Computed values

Crystal; Symmetry; System; Functional; Remark; Lowest optical phonon at the zone centre (negative if imaginary) [cm⁻¹]
AlAuZn; F-43m; keeping the PtZnAl lattice; PBE; -; 192.9
O2PbSn; P4mm; (001) biaxial strain, ε∥ = +3.6%, ε⊥ = 0; rev-vdW-DF2; -; 89.32
Ge13Pb3; P3m1; -; PBE; -; 19.82
O2SeSrW; P4/mmm; -; LDA; -; -126.3
CdK4P2; R-3m; under uniaxial strain of -1.6% in the [11-20] direction; r2SCAN; -; 52.61
ZrS3; P21/m; -2% biaxial strain in the (001) plane; r2SCAN+D3(BJ); -; 83.02
HfZrGe2Se8; C222; -; SevenNet-0 (machine-learned potential); doubtful: it relaxed to a cell whose proportions differ from the given one's by over 8%; -95.07
AlAs2Ga; P3m1; -; LDA; -; 61.80